Compound & Space group & Case & Method & Remark & Result \\
\hline
amorphous In-Ga-Zn-O (In:Ga:Zn = 2:1:1) & - & O atom (bonded to 2 In and 1 Ga; 3.81 Å from the defect) at an O vacancy (charge 0; the missing O was bonded to 2 In and 1 Ga; nearest metals In at 1.6 Å, In at 1.8 Å, In at 2.7 Å, Ga at 2.8 Å and Ga at 3.4 Å) & HSE06 on r2SCAN geometries & such values missed their lab check; a learned potential made the glass & ¹⁷O quadrupolar coupling constant C_Q 4.84 MHz \\
gas-phase dissociation V(SiH3)3⁺ (rearranged) → V(SiH3)2⁺ (rearranged) + SiH3 & - & - & ωB97M-V//ωB97X-D3(BJ) & not checked against measurements & dissociation energy (T = 0 K) 1.75 eV \\
cleavage of the Si–N bond of the silicon nitride cluster model Si(NH2)2F-NHSiH3 by HF in aqueous solution & - & microsolvated by 4 extra waters, 1 mol/L etchant, associative route & ωB97M-V/C-PCM//B3LYP-D4 & this method missed its lab check; the change with temperature is unreliable; probably overstates the barrier, as another protonated group would leave first; ωB97M-V's Si-N barriers are far below those from measured etch rates & log10 of the Eyring rate constant per bond (s⁻¹) at 80 °C and 1 M etchant 3.4 \\
amorphous In-Ga-Zn-O (In:Ga:Zn = 4:1:1) & - & O atom (bonded to 2 In and 2 Zn; 3.40 Å from the defect) at interstitial H (charge -1; as a hydroxyl; nearest metals Zn at 2.3 Å, Ga at 2.5 Å, In at 2.5 Å, Zn at 2.7 Å and Ga at 2.8 Å) & r2SCAN & such values missed their lab check; a learned potential made the glass; it may ionize in a larger cell; metals trap two of the electrons, and in HSE06 such forms are almost never as stable as charge +1 & ¹⁷O quadrupolar coupling constant C_Q 1.35 MHz; EFG asymmetry parameter η 0.53 \\
dissociation of gaseous RuH(CO)2⁻ into RuH(CO)⁻ and CO & - & - & ωB97M-V//ωB97X-D3(BJ) & not checked against measurements; unsure, as CCSD(T) disagrees; a ground state's spin is unsure & dissociation energy (T = 0 K) 2.05 eV \\
silicon (space group Fd-3m) substitutionally doped with nitrogen to 9.2×10²⁰ atoms/cm³ (1.85 atomic percent) & - & non-SOC calculation, ordered array of charge-neutral dopants, undoped r2SCAN cell parameters, dopant point group 3m & LAK on r2SCAN geometries & not checked against measurements; another form is close in energy, and other methods may prefer it; other states lie between the host-like edges & calculated Eg(doped) − Eg(undoped), taken between host-like band edges 0.014 eV \\
amorphous InGaZnO4 of low density (5.53 g/cm³) & - & In atom (bonded to 5 O; 3.76 Å from the defect) at an O vacancy holding two H (charge 0; as two H on metals; the missing O was bonded to 4 In; nearest metals In at 2.1 Å, In at 2.3 Å, In at 2.3 Å, In at 2.5 Å and Zn at 3.5 Å) & r2SCAN & not checked against measurements; a learned potential made the glass; the structure isn't a minimum in HSE06; with the core hole its sign may differ & In 1s XPS binding energy shift (initial-state approximation) referenced to the mean of all In sites in the defect-free film 0.12 eV; initial-state chemical shift of the In 1s XPS binding energy from the same atom's defect-free value -0.13 eV \\
Al_Ga with an additional F near the a-SiO2/a-InGaZnO4 interface, model 2 & - & 4.1 Å deep in a-InGaZnO4, measured from interface 1 & HISS & one site in one model; includes a wider rearrangement of the stack; not checked against measurements & energy change on passivation, atoms exchanged with F2 molecules, Fermi level at midgap of amorphous InGaZnO4 (negative if exothermic) -1.45 eV; reaction energy for passivating the defect with HF and liberating 1/2 H2, Fermi level at the middle of the amorphous InGaZnO4 band gap (exothermic negative) 1.59 eV \\
amorphous Ga2O3 & - & Ga atom (with a share of the trapped electrons; neighbours O at 1.89, 1.91 and 1.93 Å; nearest metal Ga at 2.37 Å; 3.17 Å from the defect) at interstitial H (charge -1; as a hydroxyl; nearest metals Ga at 2.4 Å, Ga at 2.7 Å, Ga at 2.8 Å, Ga at 2.9 Å and Ga at 3.1 Å) & HSE06 on r2SCAN geometries & such values missed their lab check; a learned potential made the glass; metals trap two of the electrons, and in HSE06 such forms are almost never as stable as charge +1 & NQCC C_Q for Ga-71 -28.8 MHz; EFG asymmetry parameter η 0.31 \\
dissociation of adsorbed NH into adsorbed H and N on Al/Sc-terminated Al3Sc(111) & - & - & optB88-vdW//rev-vdW-DF2 & not checked against measurements & ΔrE for separately adsorbed species 0.32 eV \\
cyclo[C(CCH)CHCHCHCH]* + * → cyclo[C(CCH)CCHCHCH]* + H* on CoAl(110) (Al/Co-terminated) & - & - & harmonic transition-state theory on r2SCAN+rVV10//rev-vdW-DF2 & the same calculation in rev-vdW-DF2 missed its lab check on barriers; the slab's lower magnetic state isn't used & log10 k_fwd (s⁻¹) at 200 °C 6.4; log10 k_fwd (s⁻¹) at 300 °C 7.7; log10 k_fwd (s⁻¹) at 400 °C 8.6; log10 of the reverse rate constant in s⁻¹ at 300 °C, per site at unit coverages 7.1 \\
ferroelectric LiNbO3 & #161 & interstitial sodium atom (Na_i) & r2SCAN & the guest may have taken a host atom's site & QTAIM charge of the Na atom with the defect in the +1 charge state 0.87 e \\
ZrCp(NMe2)3 adsorbed on α-quartz SiO2(0001) with 9.7 geminal silanols per nm² & - & molecular adsorption, coverage 0.70 nm⁻² & r2SCAN+rVV10 & this method missed its lab check & adsorbate binding energy Eb (more negative = stronger binding) -0.87 eV \\
free-standing (10-10) film of 2 cation layers cut from hexagonal (P-3m1) La2O3 & - & Miller indices referred to a 3.9 × 3.9 × 6.1 Å cell, clean surface & r2SCAN+rVV10 & not checked against measurements; it may have no barrier to the lower form; only metastable & average bond length in cation layer 1 from the surface (averaged over both surfaces) 2.377 Å \\
the aqueous cleavage of the In-Sb bond of InCl2(H2O)-SbH2 (a cluster model of InSb) by HCl & - & 3 further explicit waters, etchant at 1 mol/L, its parts already together, a path on which the metal first binds the new group & ωB97M-V/C-PCM//B3LYP-D4 & this method missed its lab check; the change with temperature is unreliable; the metal has fewer neighbors than in many solids, so may react far more easily than its film; the metal may hold too few waters; ωB97M-V's barriers on metals are below measured ones & log10 of the Eyring rate constant per bond (s⁻¹) at 80 °C and 1 M preassociated etchant -1.1 \\
wurtzite AlN & P63mc & Ca on Al's site & r2SCAN & - & dNN(Ca–N) at q = 0 2.18 Å; off-centre displacement of the Ca atom at charge 0 0.14 Å; dNN(Ca–N) at q = -1 2.20 Å; off-centre displacement of the Ca atom at charge -1 0.04 Å \\
H-decorated (11-21)[1-100] symmetric tilt grain boundary in hcp Ru & - & interstitial solute, 2.39×10¹⁴ atoms/cm² & r2SCAN & the solute's site lies off the boundary plane & minimum H-Ru internuclear distance 1.87 Å; Bader charge on the hydrogen solute -0.23 e; normal expansion relative to the clean grain boundary 0.03 Å \\
sapphire (Al2O3) & - & germanium-on-aluminum substitution next to a missing oxygen atom (Ge_Al–V_O), most stable configuration of each charge state & DD-r2SCAN & not checked against measurements & ΔV_rel (q = +1, EF = EV) 0.9 Å3; relaxation volume (charge state +1, electron reservoir at the CBM) 9.0 Å3; ∂E^f/∂ε_biax, (001) plane, tensile ε > 0, q = +1, EF = VBM 63 meV/%; minimum ∂E_form/∂ε over orientations, uniaxial tension along [100] with lateral relaxation, charge state +1, Fermi level at Ev -25 meV/%; maximum strain derivative of the defect formation energy over orientations, uniaxial tension along [100], charge state +1, Fermi level at the VBM 62 meV/% \\
the second intermediate in the aqueous cleavage of the Si-Ge bond of SiH2(OH)-Ge(SiH3)3 (a cluster model of SiGe) by F⁻ & - & 3 further explicit waters, etchant at 1 mol/L, associative path; at this point: with the bond broken and a new group on the center & B3LYP-D4/C-PCM & - & interatomic distance r(Si-Ge) for the bond to the departing group 4.386 Å; Si–F bond distance (new bond) 1.631 Å; bond angle between the newly attached and departing groups 134 degrees \\
bare Co(0001) & - & C atom (in C10H8Co; bonded to H, 2 C and Co; one of 8 alike) of reacted CoCp2 (split into C10H8Co (on Co) and 2 × H (on Co)), coverage 1.19 per nm² & r2SCAN on r2SCAN+rVV10 geometries & other products may be lower & ground-state QTAIM charge of C -0.14 e; C Bader charge (core-hole state, incl. hole charge) -1.23 e; extra electrons in the adsorbate's Bader volumes with the core hole relative to the ground state (overestimate of charge transfer) 0.89; max–min spread in initial-state C 1s chemical shifts among like atoms 0.24 eV \\
Br⁻ + BBrI dissociation channel of isolated BBr2I⁻ & - & - & ωB97M-V//ωB97X-D3(BJ) & not checked against measurements & dissociation energy (T = 0 K) 1.94 eV \\
gas-phase reaction CuEt → Cu + Et & - & - & PBE0-D3(BJ) & - & reactant Cu-C distance to the leaving group 1.891 Å; total Mayer-Wiberg bond order to the leaving ligand 0.92; relaxed force constant of the cleaved bond, before cleavage 203 N/m; Bader charge of the leaving ligand in the reactant -0.21 e; electronic dissociation energy with fragments kept at their geometries in the reactant 239 kJ/mol \\
a-InZnO (In:Zn = 1:2) & - & O atom (neighbours Zn at 1.90 Å (which has 4 O), Zn at 2.06 Å (4 O), In at 2.23 Å (6 O), Zn at 2.26 Å (4 O); H at 2.28 Å; 2.28 Å from the defect) with the most spin in its sphere at interstitial H (charge 0; as H on metal; nearest metals Zn at 1.7 Å, Zn at 1.8 Å, In at 2.8 Å, Zn at 2.9 Å and Zn at 3.3 Å) & r2SCAN & a learned potential made the glass; the structure isn't a minimum in HSE06; this form is never the stable one in HSE06 & s-orbital spin population in the atom's PAW sphere 0.007 electrons; p-electron spin moment of the atom within its PAW sphere 0.220 electrons \\
Ta(HBr)(NH)Br2* on the N-terminated ε-TaN(10-11) surface & - & - & optB88-vdW//rev-vdW-DF2 & the same calculation in rev-vdW-DF2 missed its lab check; some starts fell apart, so it may be short-lived & E_form using solid Ta and HBr, NH3 and H2 gases as references -6.40 eV \\